Computed values

Ti3Mo3RhCu (R3) by DFT (PBEsol) => lowest optical phonon at the zone centre (negative if imaginary) 115.5 cm⁻¹, resistivity from phonons at 300 K (in the basal plane) 114.6 μΩ cm, resistivity from phonons at 300 K (along c) 87.49 μΩ cm, electron-phonon coupling constant λ 0.712, electrons' mean free path at 300 K 1.849 nm
ZnInAl₃ (Cm) by DFT (PBEsol) => lowest optical phonon at the zone centre (negative if imaginary) 69.42 cm⁻¹
La₂CoRh₂Ni (C2/m), uniaxially strained by +0.8% along [010] by MACE-MPA-0 (machine-learned potential) => lowest optical phonon at the zone centre (negative if imaginary) 71.84 cm⁻¹
molybdenum monophosphide (P-6m2), [1-100] axis strained by +2.4%, remaining dimensions unchanged by DFT-LDA => lowest optical phonon at the zone centre (negative if imaginary) 397.0 cm⁻¹
GdTaO4 (P2/c), +3% shear strain between [010] and [100] by DFT (PBEsol) => lowest optical phonon at the zone centre (negative if imaginary) 105.2 cm⁻¹
ordered Ga₀.₂₅Al₀.₇₅As₀.₂₅Sb₀.₇₅ (P3m1), uniaxially strained by +1.2% along [0001] by DFT (PBEsol) => lowest optical phonon at the zone centre (negative if imaginary) 40.66 cm⁻¹
CaCuPtSi₂ (I-4m2) by HSEsol => lowest optical phonon at the zone centre (negative if imaginary) 96.07 cm⁻¹
ordered MgS₀.₂₅Se₀.₂₅Te₀.₅ (Cm) by HSE06 hybrid DFT => lowest optical phonon at the zone centre (negative if imaginary) 51.05 cm⁻¹